DFT results

formula; space group; case; method; remark; result
Hf₅N₆Ta; Amm2, orthorhombic; biaxially strained by +1.6% in the (001) plane; SevenNet-0 (machine-learned potential); -; "energy relative to the unstrained cell 8.389 meV/atom; mean in-plane stress, positive in tension 7.192 GPa"
Fe₄Ni₂PdPt; Pmm2, orthorhombic; biaxially strained by -4.5% in the (100) plane; EAM (force field); -; "energy relative to the unstrained cell 23.35 meV/atom; mean in-plane stress, positive in tension -7.907 GPa"
ordered W₀.₂₅Mo₀.₇₅O₃; -; 2D form, +2% in-plane biaxial strain; PET-MAD-S 1.6 (machine-learned potential); -; "energy relative to the unstrained cell 6.579 meV/atom; mean in-plane stress, positive in tension 2.874 N/m"
α-SeSn; Pnma, orthorhombic; -2.4% biaxial strain in (100), no Poisson relaxation; LDA; -; "energy relative to the unstrained cell 10.31 meV/atom; mean in-plane stress, positive in tension -2.729 GPa"
ordered In₀.₅Ga₀.₅As; P3m1, trigonal; biaxially strained by +1.6% in the (0001) plane; PBEsol; -; "energy relative to the unstrained cell 5.095 meV/atom; mean in-plane stress, positive in tension 1.937 GPa"
S₂Se₂SnTa; P3m1, trigonal; biaxially strained by -2.4% in the (0001) plane; PBE+D3(BJ); doubtful; energy relative to the unstrained cell 13.38 meV/atom
Fe₂Ni₉Pt; P4/mmm, tetragonal; +2% strain along [100], no Poisson relaxation; EAM (force field); -; "energy relative to the unstrained cell 3.103 meV/atom; uniaxial stress, positive in tension 4.371 GPa"
ordered Sn₀.₅Ge₀.₅O₂; Pmn2₁, orthorhombic; uniaxial strain ε = +1.5% along [100]; rigid-ion Morse (force field); -; "energy relative to the unstrained cell 2.582 meV/atom; uniaxial stress, positive in tension 5.149 GPa"
ordered ZnGe₀.₂₅Si₀.₇₅N₂; P4̄, tetragonal; biaxially strained by -0.8% in the (110) plane; LDA; -; "energy relative to the unstrained cell 1.940 meV/atom; mean in-plane stress, positive in tension -3.649 GPa"
AlAu₂Mg; P6₃/mmc, hexagonal; -3% strain along [0001], no Poisson relaxation; PBE; doubtful; energy relative to the unstrained cell 9.515 meV/atom
AlAs₄BGa₂; Pm, monoclinic; uniaxial strain ε = +1.5% along [100]; MACE-MPA-0 (machine-learned potential); -; "energy relative to the unstrained cell 1.117 meV/atom; uniaxial stress, positive in tension 1.141 GPa"
ordered PbSe₀.₈₇₅Te₀.₁₂₅; C2/m, monoclinic; +2% biaxial strain in (100), no Poisson relaxation; r²SCAN; -; "energy relative to the unstrained cell 7.862 meV/atom; mean in-plane stress, positive in tension 2.050 GPa"
defect chalcopyrite Ga₂Se₄Zn; -; +2% biaxial strain in (001), no Poisson relaxation; PET-OMat-S (machine-learned potential); -; "energy relative to the unstrained cell 4.801 meV/atom; mean in-plane stress, positive in tension 1.463 GPa"
Ba₂O₆SnTi; P4/mmm, tetragonal; biaxially strained by +1.6% in the (001) plane; PET-MAD-S 1.6+D3(BJ) (machine-learned potential); -; "energy relative to the unstrained cell 7.096 meV/atom; mean in-plane stress, positive in tension 5.153 GPa"
zinc-blende CdTe; F4̄3m, cubic; uniaxial strain ε = -3% along [111]; PET-MAD-S 1.6 (machine-learned potential); -; "energy relative to the unstrained cell 4.336 meV/atom; uniaxial stress, positive in tension -1.350 GPa"
Hf4Sn2SiGeO16; P-4m2; +0.8% uniaxial strain along [110]; r²SCAN; -; "energy relative to the unstrained cell 0.251 meV/atom; uniaxial stress, positive in tension 0.932 GPa"
rutile O₂Sn; -; biaxially strained by +2% in the (001) plane; rigid-ion Morse (force field); -; "energy relative to the unstrained cell 11.71 meV/atom; mean in-plane stress, positive in tension 7.596 GPa"
InN₆Sc₄Y; Cm, monoclinic; sheared by +1.2% between the [010] and [001] axes; PBEsol; -; "energy relative to the unstrained cell 0.718 meV/atom; shear stress 1.619 GPa"
CuAu-ordered In₀.₅Ga₀.₅Sb; -; uniaxial strain ε = +2.4% along [100]; MACE-MPA-0 (machine-learned potential); -; "energy relative to the unstrained cell 3.179 meV/atom; uniaxial stress, positive in tension 1.280 GPa"
ordered AlP₀.₅As₀.₅; R3m, rhombohedral; biaxially strained by +1.5% in the (0001) plane; GFN1-xTB (tight binding); -; "energy relative to the unstrained cell 4.225 meV/atom; mean in-plane stress, positive in tension 2.049 GPa"
ordered Cd₀.₅Hg₀.₅BrI; P4̄m2, tetragonal; biaxially strained by +3% in the (001) plane; MACE-MPA-0+D3(BJ) (machine-learned potential); -; "energy relative to the unstrained cell 3.358 meV/atom; mean in-plane stress, positive in tension 0.492 GPa"
Co₂Zr; Fd3̄m, cubic; biaxially strained by +1.5% in the (001) plane; EAM (force field); -; "energy relative to the unstrained cell 3.909 meV/atom; mean in-plane stress, positive in tension 2.945 GPa"
CNNbTa; P3m1, trigonal; biaxially strained by -2.4% in the (0001) plane; PET-OMAD-S (machine-learned potential); -; "energy relative to the unstrained cell 12.03 meV/atom; mean in-plane stress, positive in tension -6.028 GPa"
spinel ZnIn2O4; Fd-3m; +1% biaxial strain in the (001) plane, other dimensions held; PBE; -; "energy relative to the unstrained cell 2.117 meV/atom; mean in-plane stress, positive in tension 2.850 GPa"